First-principles data

When ordered In0.5Ga0.5Te(11-20) surface (No. 166) (t_film = 4.2 Å) is calculated with PBEsol, the surface formation energy is 0.21 J/m².